Calculated properties

RbZnP (P-6m2) | TASK (remark: doubtful) | directional harmonic mean hole mass ⟨1/mh*⟩⁻¹ 0.272 m_e
Zn4HgS5 (R3m, #160) | mTASK | directional harmonic mean hole mass ⟨1/mh*⟩⁻¹ 0.658 m_e